DFT results

Calculations on BrHSr(100) surface [P4/nmm, #129] (12.5 Å thin film) with PET-OMAD-S (machine-learned potential) yield a surface energy of 0.49 J/m². Calculations on omega-phase Ti(11-20) surface (11.4 Å thin film) with PET-MAD-S 1.6 (machine-learned potential) yield a surface energy of 2.32 J/m². In the lab, Ti (phase not stated) shows a mean surface energy of 1.69 J/m² (solid-vapor, at the melting point). Calculations on NiPdSi2(100) surface [Pmn21, #31] (5.1 Å thin film) with PBEsol yield a surface energy of 1.72 J/m². Calculations on C54 Si2Ti(001) surface [Fddd, #70] (10.7 Å thin film) with PBE+rVV10L (remark: doubtful: it includes the strain energy of another functional's geometry) yield a surface energy of 2.18 J/m². Calculations on rutile O2Ti(001) surface [P42/mnm, #136] (7.4 Å thin film) with PBEsol yield a surface energy of 1.80 J/m². Measurements on O2Ti (rutile, P42/mnm) find a mean surface energy of 2.2 J/m² (anhydrous surface). Calculations on the (100) surface of PtPd [C2/m] (9.1 Å film) with EAM (force field) yield a surface energy of 1.87 J/m². Calculations on Ag2In(11-20) surface [R3m, #160] (6.1 Å thin film) with PBE yield a surface energy of 0.55 J/m². Calculations on C2TaV(11-20) surface [R-3m, #166] (6.2 Å thin film) with PET-MAD-S 1.6 (machine-learned potential) yield a surface energy of 3.46 J/m².